Compound, Symmetry, System, Method, Surface energy [J m-2]
chalcopyrite-type BeSiP2(100) surface, -, -, r2SCAN, 1.36
ZrAuGa, P-6m2, (10-12) surface, r2SCAN, 1.59